Formula	Space group	Method	Remark	Result
TaNbRu2Sb2	Pm	r²SCAN	-	V/N 19.5 Å³/atom
Ti₂V	Cmmm	r²SCAN	-	magnetic moment per atom 0.00 μB per atom
La₂SeSF₂	P4mm	r²SCAN	-	S 3p electron count per atom (filled states) 4.7; DOS-weighted average of E − E_VBM over occupied S 3p states -1.35 eV; F 2p electron count per atom (filled states) 5.5; DOS-weighted average of E − E_VBM over occupied F 2p states -5.42 eV
Cs2CaTe2	Ibam	r2SCAN+rVV10	-	calculated energy gap 2.73 eV
KEu₄S₅	C2/m	r2SCAN+rVV10	-	formation enthalpy -2.32 eV/atom
ordered SnTe₀.₂₅Se₀.₅S₀.₂₅	P2/m	r2SCAN+rVV10	-	C46 23.3 GPa
Nb₅VPt₂	P4̄m2	r²SCAN	metallic, and in good metals electrons carry most of the heat	ratio of bulk modulus to shear modulus 2.21; vl 5.49 km/s; sound velocity vT (shear mode) 2.92 km/s; average elastic wave velocity vm 3.26 km/s; Debye temp. 379 K; theoretical minimum κL 0.96 W/(m·K)
CaBi2PuO8	Cmmm	r²SCAN	-	magnetic moment per atom 0.00 μB per atom
Zr3Co2Au3	P-62m	r²SCAN	-	unsigned on-site spin magnetic moment (Co, w/ SOC) 0.88 μB
VTeSe₄	C2/m	r2SCAN+rVV10	-	density of states at the Fermi energy including spin-orbit interaction 0.18 per eV per atom
Ag₃Au₃In₂	Pmmm	r²SCAN	-	In 5p electron count per atom (filled states) 2.4; indium 5p band centre (filled states only, Fermi level at zero) -3.86 eV
C12H24MgO2	P-1	r2SCAN+rVV10	-	C11 18.8 GPa; C12 8.1 GPa; C13 11.9 GPa; C22 20.1 GPa; C23 8.8 GPa; C33 22.9 GPa